DFT results

Li₂Zr₂N₃ (R3̄m) / r²SCAN+rVV10 / contrast of the reflectance between polarisations at 1064 nm 53 points